First-principles data

Within r2SCAN, Fᵢ diffusion in titanium diboride (space group No. 191) (at the energy maximum along the (001) in-plane migration path, 2 B and 2 Ti around F) is found to have a vibrational energy ħω of F in the fixed host (lower of two modes across the path) of 38 meV and a vibrational energy ħω of F in the fixed host (higher of two modes across the path) of 86 meV.

The reaction AlCl* + F* + SiCl4(g) → AlCl2* + SiFCl3(g) at a top Al atom (originally bonded to 6 F) on α-AlF3(01-12) at its sixfold site (1.92 nm² cell) was studied in r2SCAN+rVV10 (remark: not checked against measurements; a state may be metastable), where its reaction energy of the ligand's uptake equals 0.34 eV.

Within r2SCAN+rVV10, the reaction Si-O + CH3OH → Si-OCH3 + H-O of one molecule with one Si-O bond in borophosphosilicate glass with three B and two P to 14 Si (modelled as Si28B6P4O75) (at one 1.66 Å bond picked for a low transition state, with the attacked Si bonded to 4 O, and the leaving O to 1 P and 1 Si at an angle of 123° to the bond) (remark: this method missed its lab check on reaction energies; the glass is a bond-switching model; other bonds change too; includes a lasting rearrangement of the glass) is found to have a reaction energy (from the free gas and the empty glass, negative if favourable) of -0.65 eV.

Within r2SCAN, HfO₂:Ti (Pca2₁, Ti on 12.5% of cation sites) ((001) film, equibiaxial strain -2%, one SQS realization (Hf₂₈Ti₄O₆₄), lowest unconstrained path found for polarization switching in 32 f.u.) (remark: not checked against measurements; the path passes a structure below both polar states) is found to have a switching barrier of 23.6 meV per formula unit.

A surface Co atom (bonded to 9 Co, and to Al of the adsorbate; 0.2 Å above the adsorbate-free surface's top heavy atom; one of 2 alike) beside the adsorbed product of the step AlHMe2 → AlMe2* + H* on clean Co(0001) (coverage = 1.19/nm2) was studied in r2SCAN ΔSCF on r2SCAN+rVV10 geometries (remark: its lab check passed, but had no case like this; the product may have lower forms; about the mean of a spin-split line), where its core-level Co 2p3/2 binding-energy shift (relative to the substrate's own line) equals -0.06 eV, its initial-state part of the Co 2p3/2 shift (relative to the substrate's own line) equals -0.13 eV and its final-state (screening) part of the Co 2p3/2 shift (relative to the substrate's own line) equals 0.07 eV.

Within r2SCAN ΔSCF on r2SCAN+rVV10 geometries, a C atom (in C8H22N2Si; bonded to 3 H and C; C-C 1.52 Å; one of 5 alike) of reacted SiH2(NHtBu)2 (turned into C8H23N2Si (with H from the slab, on Ru)) on Ru(0001), with a full layer of H in fcc hollows (coverage 0.63 per nm²) (remark: not checked against measurements; other products may be lower; the hole is probably overscreened in this small cell) is found to have a core-level C 1s binding-energy shift (relative to C bonded to 3 H and C in gaseous SiH2(NHtBu)2, after adding the adsorbate-free surface's work function) of 0.19 eV and a final-state (screening) part of the C 1s shift (relative to C bonded to 3 H and C in gaseous SiH2(NHtBu)2, after adding the adsorbate-free surface's work function) of -1.57 eV.

Within HSE06, an O vacancy with added S near the interface of amorphous HfO2 on amorphous SiO2 (0.3 Å into the amorphous HfO2 from interface 1) (remark: one site in one model) is found to have a net spin moment (charge state +2) of 0.00 μB, a length of the S atom's shortest bond, to O (charge state +2) of 1.605 Å and an intrinsic atomic orbital (IAO) charge of the S atom (charge state +2) of 0.29 e.

Within RPBE, MoB (space group I41/amd) (remark: not checked against measurements) is found to have a Fermi surface area summed over both spins of 29.0 Å⁻², a mean Fermi velocity of 6.07 ×10⁵ m/s and a density of states at the Fermi level of 0.333 states/(eV atom).

Within harmonic transition-state theory on r2SCAN+rVV10//rev-vdW-DF2, the surface reaction MoO₂Br₂(ads) + Zn(ads) → MoO₂Br(ads) + ZnBr(ads) on Mo(110) bearing 14.3 preadsorbed Zn per nm² (supercell area of 1.12 nm²) (remark: the same calculation in rev-vdW-DF2 missed its lab check on clean surfaces' barriers; may be too fast, as any rise to the separated fragments isn't counted) is found to have a log10 of the forward rate constant in s⁻¹ (200 °C, per site at unit coverages) of 13.0, a log10 of the forward rate constant in s⁻¹ (300 °C, per site at unit coverages) of 13.1 and a log10 of the forward rate constant in s⁻¹ (400 °C, per site at unit coverages) of 13.1.

The reaction Si-O + HBr → Si-Br + H-O of one molecule with one Si-O bond in amorphous SiO2 of ordinary density, built by bond switching (at one 1.62 Å bond picked for a low transition state, with the attacked Si bonded to 4 O, and the leaving O to 2 Si at an angle of 122° to the bond, in the product) was studied in r2SCAN+rVV10 (remark: the glass is a bond-switching model; the attacked bond doesn't fully break), where its Bader charge of the attacked Si equals 3.18 e, its Bader charge of the leaving O equals -1.55 e, its Bader charge of the molecule's Br equals -0.69 e and its Bader charge of the transferred H equals 0.70 e.

A surface Ti atom (bonded to 5 O, and to Cl of the adsorbate; 0.6 Å below the adsorbate-free surface's top heavy atom) beside reacted SiHCl3 (split into Cl2HSi (on O and Ti) and Cl (on Ti)) on bare anatase TiO2(101) (coverage 0.86 per nm²) was studied in r2SCAN ΔSCF on r2SCAN+rVV10 geometries (remark: its lab check passed, but had no case like this; other products may be lower; less sure for a transition metal in a compound), where its core-level Ti 2p3/2 binding-energy shift (relative to the substrate's own line) equals 0.19 eV, its initial-state part of the Ti 2p3/2 shift (relative to the substrate's own line) equals 0.19 eV and its final-state (screening) part of the Ti 2p3/2 shift (relative to the substrate's own line) equals 0.00 eV.

Within r2SCAN, an O atom (bonded to 4 In; 3.06 Å from the defect) at interstitial H (charge -1; as H on metal; nearest metals In at 1.8 Å, Ga at 2.1 Å, In at 2.7 Å, In at 2.9 Å and In at 3.3 Å) in amorphous indium-gallium oxide (3:1 In:Ga) (remark: not checked against measurements; a learned potential made the glass; usually not the lowest form at this charge; without the cell's charged background, about 0.2 eV higher per unit of positive charge; with the core hole its sign may differ) is found to have an initial-state O 1s binding-energy shift (relative to its element's mean in the defect-free film) of -0.43 eV and an initial-state O 1s binding-energy shift (relative to the same atom without the defect) of 0.01 eV.